Compound  Symmetry  System  Method  Remark  Isotropic part of the ¹⁷O hyperfine tensor [MHz]  A_dip(¹⁷O) (A∥ = A_iso + 2A_dip) [MHz]  Quadrupolar coupling constant χ of oxygen-17 [MHz]  Integrated spin magnetization in the atom's Voronoi volume [electrons]
HfO2  Pca21  Y on Hf's site next to interstitial H, charge +1, spin 1/2, about C1 symmetry, nucleus: O with 3 Hf at 2.06 to 2.31 Å and 1 O at 2.36 Å, 2.36 Å from the atom with the most spin  DD-PBE0 on HSE06 geometries  the electron may be partly the host's own  -38.2  -49.3  -4.78  0.302
α-Al2O3  R-3c  C on O's site next to Ge on Al's site, charge +1, spin 1, about C1 symmetry, nucleus: O with 4 Al at 1.86 to 2.00 Å, 2.68 Å from the atom with the most spin  PBEsol on HSE06 geometries  -  -10.9  -4.22  2.05  0.052